First-principles data

At the r²SCAN level, CIrLa$_8$Pt$_2$ (space group #10) shows a volume-normalised absorption cross-section of a small spherical particle in water over 400–700 nm of 23 μm²/μm³ and a volume-normalised absorption cross-section of a small spherical particle in water over 700–1350 nm of 6.8 μm²/μm³.

At the r²SCAN level, Ag$_3$PtY$_4$ (space group #25) shows a volume-normalised absorption cross-section of a small spherical particle in water over 400–700 nm of 30 μm²/μm³ and a volume-normalised absorption cross-section of a small spherical particle in water over 700–1350 nm of 5.7 μm²/μm³.

According to r²SCAN, AgCu$_6$ (space group #139) has a volume-normalised absorption cross-section of a small spherical particle in water over 400–700 nm of 28 μm²/μm³ and a volume-normalised absorption cross-section of a small spherical particle in water over 700–1350 nm of 1.1 μm²/μm³.

According to r²SCAN, Ga$_2$NTa$_4$ (space group #55) has a volume-normalised absorption cross-section of a small spherical particle in water over 400–700 nm of 12 μm²/μm³ and a volume-normalised absorption cross-section of a small spherical particle in water over 700–1350 nm of 4.8 μm²/μm³.